Simulation summary

Compound  Space group  Case  Method  Nearest-neighbour distance d$_{NN}$ of Co (neighbour: O), charge +6 [Å]  Δr(Co) from the lattice site, q = +6 [Å]  Nearest-neighbour distance d$_{NN}$ of Co (neighbour: O), charge +5 [Å]  Δr(Co) from the lattice site, q = +5 [Å]  Nearest-neighbour distance d$_{NN}$ of Co (neighbour: O), charge +4 [Å]  Δr(Co) from the lattice site, q = +4 [Å]
B-Nb2O5  C2/c  Co on Nb's site  DD-RSH-CAM  1.73  1.33  1.77  1.38  1.74  1.58